First-principles data

Mn6Fe3CoNi2 in Cm, #8 by MACE-MPA-0 (machine-learned potential) -> bulk modulus 161 GPa
Hg5S2Te3 in I-4m2, #119 by Stillinger-Weber (force field) -> bulk modulus 50 GPa